Computed values

Calculations on HgLiSBr (No. 51) with HSE yield a calculated electronic band gap of 3.8 eV.